Computed values

r2SCAN-D4/SMD//B3LYP-D4 with no outer waters predicts that the aqueous conversion of [Zr(C2O4)2(H2O)4] (square antiprismatic, singlet, ligand bound by 4 carboxyl O) to [Zr(C2O4)2(H2O)5] (tricapped trigonal prismatic, singlet, ligand bound by 4 carboxyl O) (balanced by liquid water; ligand, in any protonation state: oxalate) (remark: not checked against measurements) has a standard Gibbs energy change (ΔG°, 25 °C) of 29.1 kJ mol⁻¹.